{"compound": "O vacancy with added NH near the interface of HfO2/SiO2 on Si0.75Ge0.25(001) strained to Si", "system": "within the amorphous SiO2 network, 0.1 Å beyond interface 1, where the upper (001) surface of Si0.75Ge0.25 joins it", "method": "HSE06 hybrid DFT", "remark": "one site in one model", "total spin magnetisation in charge state 0 [μ_B]": 0.00}
{"compound": "bilayer of α-In2Se3 (fourfold side up) on α-In2Se3 (fourfold side down) sliding from AbBcA BcAaB to AbBcA CaBbC stacking", "system": "stacking notation starts at the bottom, capitals mark anions", "method": "rev-vdW-DF2", "remark": "not checked against measurements", "in-plane lattice constant held at the single-layer value [angstrom]": 4.057}
{"compound": "gaseous B(CO)", "system": "name: carbonylboron", "method": "ωB97M-V//ωB97X-D3(BJ)", "ground-state spin multiplicity (2S + 1)": 4}
{"compound": "H-terminated Si(001)-(2×1) except at the reaction site", "system": "reaction SiH2Cl2(g) → SiH2Cl* + Cl* (dissociative adsorption) at the two atoms of one dimer (bare Ge and bare Ge), 2.36 nm² surface cell", "method": "r2SCAN+rVV10", "zero-point energy correction to the activation energy from the adsorbed state [eV]": -0.02, "zero-point vibrational contribution to the energy of the activated complex, relative to the separated reactants [eV]": -0.01, "change in zero-point energy on adsorption, before reaction [eV]": 0.01, "zero-point energy correction to the reaction energy from the separated reactants to the product [eV]": 0.01}
{"compound": "water attack facilitated by H3PO4(aq) on the SiN_x model cluster Si(NH2)3-NHSi(OH)3 with rupture of the Si–N bond", "system": "3 additional explicit water molecules, 1 M etchant, associative mechanism", "method": "LC-ωPBE-D3(BJ)/SMD//B3LYP-D4", "remark": "this method missed its lab check", "reactant-complex free energy at 25 °C, referenced to the free reactants [kJ mol⁻¹]": -28.7, "relative Gibbs energy of TS1 (Si-O formation, 25 °C, separated reactants taken as zero) [kJ mol⁻¹]": 3.3, "Gibbs free energy of the first intermediate (adduct) relative to the separated reactants at 25 °C [kJ mol⁻¹]": -40.0, "free energy of intermediate 2 (an adduct) with respect to the isolated reactants at 25 °C [kJ mol⁻¹]": -83.4, "G_rel of the 3rd TS (2 H transfers, T = 25 °C, separated reactants as reference) [kJ mol⁻¹]": -42.8, "G(INT3, adduct) − G(separated reactants) at 25 °C [kJ mol⁻¹]": -64.4}
{"compound": "gas-phase reaction WCl2(NH2)4 → WCl2(NH2)3 + NH2", "method": "a collision-limit estimate on PBE0-D3(BJ)", "remark": "not checked against measurements", "log10 of an upper bound on the high-pressure rate constant in s⁻¹ at 200 °C": -2.3, "log10 of an upper bound on the high-pressure rate constant in s⁻¹ at 300 °C": 1.3, "log10 of an upper bound on the high-pressure rate constant in s⁻¹ at 400 °C": 3.8}
{"compound": "cleavage of the Si–Br bond by water, assisted by HF, in the SiH2(SiH3)–Br cluster model of halogen-etched silicon in aqueous solution", "system": "3 additional explicit water molecules, 1 M etchant, associative mechanism", "method": "LC-ωPBE-D3(BJ)/SMD//B3LYP-D4", "remark": "this method missed its lab check; no saddle was found, so a constrained structure stands in for it", "relative Gibbs energy of TS1 (Si-O formation, 25 °C, separated reactants taken as zero) [kJ mol⁻¹]": 31.6}
{"compound": "gas-phase dissociation HfCp2H2⁺ (rearranged) → HfCp2H + H⁺", "method": "ωB97M-V//ωB97X-D3(BJ)", "remark": "not checked against measurements", "D(0 K) [eV]": 9.74}
{"compound": "the reaction Ta(N(CH3)2)2(NH3)* → Ta(N(CH3)2)2* + NH3* on N-terminated ε-TaN(10-11)", "method": "rev-vdW-DF2", "Ta–N distance in the transition state, breaking bond [angstrom]": 3.57, "magnitude of the imaginary frequency at the transition state in the rigid-slab approximation [cm⁻¹]": 106, "q_Bader(ads) at the TS [e]": -0.20, "ZPE correction to the forward barrier [eV]": -0.07}
{"compound": "gas-phase reaction SnMe3(NHtBu) → SnMe3 + NHtBu", "method": "ωB97M(2)//PBE0-D3(BJ)", "remark": "not checked against measurements", "DH_298 (bond dissociation enthalpy) [kJ mol⁻¹]": 306.9}
{"compound": "H_i in a-InGaZnO4", "system": "mean value over the sites", "method": "HISS", "remark": "a learned potential made the glass; not checked against measurements; some of its traps are shallow in r2SCAN, and may ionise in a larger cell", "energy of a hydroxyl with two nearby trapped electrons relative to the hydride in charge state -1 [eV]": -0.18}
{"compound": "pristine Pt(111) surface", "system": "reaction Cl* + SiMe3* → SiMe3Cl (ligand's removal by a reducing agent's fragment; following SiMe3Cl → SiMe3* + Cl*; the grafted Si is bonded to one Pt of the surface), 1.07 nm² surface cell", "method": "transition-state theory on r2SCAN+rVV10", "remark": "not checked against measurements; its electronic state is in doubt", "lg(k/s⁻¹) at 100 °C": -7.6, "lg(k/s⁻¹) at 200 °C": -3.3, "lg(k/s⁻¹) at 300 °C": -0.5, "lg(k/s⁻¹) at 400 °C": 1.4}
{"compound": "copper dialuminide", "space_group": "I4/mcm, No. 140", "system": "free-standing (101) slab, 0.75 nm thick,, atomic layers: 12, termination: Al on Cu (both surfaces), as-cut outer layer spacing: 0.34 Å", "method": "PBEsol on rescaled r2SCAN geometries", "remark": "this method missed its lab check on elements' work functions", "work function [eV]": 4.54}
{"compound": "tetragonal (P42/nmc) Hf0.5Zr0.5O2 doped with 9.38 at.% Si (cation basis)", "system": "cell and ions relaxed to zero stress, single Zr15Hf14Si3O64 SQS cell", "method": "DFT (PBEsol)", "remark": "the same calculation in r2SCAN+rVV10 missed its lab check; the tetragonal cell is distorted, and is tetragonal only on average", "ΔE relative to the polar Pca2_1 phase [meV per formula unit]": -59.3}
{"compound": "reactant-side complex (gas-phase ligand exchange, AlH(CH3)2 + AlI3 → AlH(CH3)I + Al(CH3)I2)", "system": "spin multiplicity 1", "method": "ωB97X-D3(BJ)", "d(Al–C) for the bond formed by the reaction [angstrom]": 4.01, "Al-C MBO (bond formed on reaction)": 0.00}
{"compound": "amorphous In-Ga-Zn oxide (In:Ga:Zn = 2:1:1)", "system": "O atom (neighbours Zn at 1.93 Å (which has 4 O), In at 2.09 Å (4 O), In at 2.29 Å (5 O), Zn at 2.42 Å (5 O); 2.71 Å from the defect) at an O vacancy (charge +2; the missing O was bonded to 2 In and 1 Ga; nearest metals In at 2.2 Å, Ga at 2.7 Å, Zn at 2.7 Å, In at 2.7 Å and Zn at 3.0 Å), 1 eV broadening, energy scale calibrated to ZnO's measured peak", "method": "r2SCAN with a full core hole", "remark": "such values missed their lab check; a learned potential made the glass", "E_onset (O K-edge, σ = 0.25 Mb) [eV]": 530.33, "O K-edge XAS centroid (528–548 eV) [eV]": 538.17, "energy position of peak 1 of 4 in the O K-edge X-ray absorption near-edge structure [eV]": 533.7, "energy position of oxygen K-edge XANES peak 2 of 4 [eV]": 538.5, "energy of the 3rd of 4 peaks in the O K-edge XAS spectrum [eV]": 541.2, "position of the 4th of 4 absorption peaks at the O K edge [eV]": 545.5}
{"compound": "hydrogenated a-Si containing 10 atomic percent hydrogen (represented by H12Si108)", "system": "one CH4 molecule, passing through the 16-membered silicon ring at one cell's bottleneck, centered 1.46 Å from the nearest atom of the glass before gas insertion, closest approach H to H 1.82 Å", "method": "PBE0-D3(BJ) on r2SCAN+rVV10 geometries", "remark": "not checked against measurements; a learned potential made the glass", "ETS − E_gas for permeation (TS: highest point of the easiest path through the glass, gas: free-gas reference state) [eV]": 1.88, "ETS − E_min for diffusion (TS: highest point of the easiest path through the glass, min: lowest-energy site) [eV]": 1.80}
{"compound": "Al2O3/Al0.25Ga0.75N(0001) interface with a nearby oxygen vacancy", "system": "interface 2 between Al0.25Ga0.75N (N face, (000-1)) and amorphous Al2O3, 1.1 Å into the Al2O3, 3 Al nearest neighbours", "method": "r2SCAN meta-GGA", "remark": "one site in one model; a nearby site is lower; a lower state of another sort isn't counted; the defect moves or rebonds away from this site; a lower structure may be missing; the same calculation in HSE06 missed its lab check", "effective correlation energy U for defect charge q = +1 [eV]": -0.24}
{"compound": "D022-TiGa3", "space_group": "I4/mmm", "system": "averaged over orientations, single crystal with fully diffuse surfaces", "method": "PBEsol + a Boltzmann size-effect model", "remark": "not checked against measurements; its bulk resistivity comes from a calculation that missed its lab check", "resistivity at 295 K for a film thickness of 5 nm [μΩ-cm]": 24.7, "resistivity at 295 K for a film thickness of 10 nm [μΩ-cm]": 18.3, "resistivity at 295 K for a film thickness of 20 nm [μΩ-cm]": 14.8, "resistivity at 295 K for a film thickness of 50 nm [μΩ-cm]": 12.7}
{"compound": "wurtzite ZnO with 25% Na and 25% Ga on the cation sublattice", "system": "cell relaxed to zero stress, single Zn24Na12Ga12O48 SQS, lowest-energy polarization inversion path found with no imposed uniformity, 48 f.u.", "method": "r2SCAN+rVV10", "volume per cation site at the transition state [Å^3]": 24.96, "transition-state c/a ratio": 1.536, "theoretical energy gap (at the transition state) [eV]": 0.85}
{"compound": "scandium trialuminide", "space_group": "Pm-3m, No. 221", "system": "scandium-on-aluminum-site plus aluminum monovacancy pair", "method": "RPBE", "remark": "the same calculation in r2SCAN missed its lab check on diffusion in compounds", "effective E_f of the defect in stoichiometric material at 300 °C [eV]": 2.57}
{"compound": "gaseous GeFBr", "system": "name: bromofluorogermylene", "method": "ωB97X-D3(BJ)", "harmonic vibrational frequency of mode 1 of 3 (ascending order) [cm⁻¹]": 187, "harmonic vibrational frequency of mode 2 of 3 (ascending order) [cm⁻¹]": 310, "harmonic vibrational frequency of mode 3 of 3 (ascending order) [cm⁻¹]": 679}
{"compound": "amorphous In2O3", "system": "O atom (bonded to 4 In; 2.33 Å from the defect) at an O vacancy holding two H (charge +2; as one H on metal and a hydroxyl; the missing O was bonded to 4 In; nearest metals In at 2.0 Å, In at 2.3 Å, In at 2.4 Å, In at 3.0 Å and In at 3.7 Å)", "method": "HSE06 on r2SCAN geometries", "remark": "such values missed their lab check; a learned potential made the glass", "¹⁷O quadrupolar coupling constant C_Q [MHz]": 4.99}
{"compound": "gas-phase ion-pair formation e⁻ + BMe2(AsH3) → BMe(AsH3)⁺ + CH3⁻ + e⁻", "method": "PBE0-D3(BJ)//ωB97X-D3(BJ)", "remark": "not checked against measurements; the neutral has a lower form", "0 K thermochemical limit for the reaction [eV]": 10.21}